Computed values

N_O (site 2 of 10) in Ta2NbVO10 (space group Pm, No. 6) (5% N doping) was studied in GGA-PBEsol, where its calculated energy gap between occupied and unoccupied states equals 0.000 eV.